Computed values

formula, symmetry, theory, result
(111) C49 TiSi2 surface, Cmcm, DFT (r2SCAN), specific surface energy 1.69 J m-2
monoclinic gallium tin selenide Ga4SnSe7, Pc, r²SCAN+rVV10, r2SCAN Boltzmann-transport lattice thermal conductivity κl along the best-conducting direction at room temperature 0.88 W/(m K)
Li2FeInO4, I-4m2, r²SCAN+U, magnetic moment 0.00 Bohr magnetons per atom
cubic holmium nitride HoN, Fm-3m, DFT (r2SCAN), r2SCAN Boltzmann-transport lattice thermal conductivity κl along the best-conducting direction at room temperature 21.40 W/(m K)